PBEsol+D3(BJ) run on anti-La2O3-type Mg3Sb2, ε_biax = +1% in the (11-20) plane (remark: without LO-TO splitting) finished: highest-frequency Γ mode without LO–TO splitting = 258 cm-1
GGA-PBEsol run on rock-salt LaP finished: ΔH_f = -1.6 eV atom⁻¹ [expt.: formation enthalpy = -72.2 kcal/mol (NaCl type)]
r²SCAN run on Ca1 O6 Pb1 Zr2 in Pmm2 finished: volume per atom = 14 Å³ per atom
SevenNet-l3i5 (machine-learned potential) run on Co1 O1 Te1 Zn1 in R3m finished: volume per atom = 16 Å³ per atom